Calculated properties

Compound	Symmetry	Functional	Unit-cell parameter a [Å]	Lattice parameter c [Å]	Density ρ [g/cm³]	⟨dNN⟩ [Å]	Shortest nearest-neighbor distance [Å]
TaNbC2	#166	PBE	3.166	15.51	11.02	2.234	2.230